Computed values

| Compound | Symmetry | Case | Method | E_vac − E_VBM [eV] |
|---|---|---|---|---|
| Tl2RuCl2Br4 | C2/m | (110)-oriented surface, film thickness 22.6 Å | DFT (r2SCAN) | 6.1 |
| RbGdO2 | R-3m | (11-20)-oriented surface, film thickness 3.5 Å | HISS | 4.7 |
| BiGaO3 | R-3 | (11-20)-oriented surface, film thickness 5.2 Å | HISS | 7.8 |
| Ca2VO4 | - | (010) film, about 14 Å thick (on the ordered crystal's own axes), with Mg for the outermost Ca | hybrid DFT (HSE06) | 6.0 |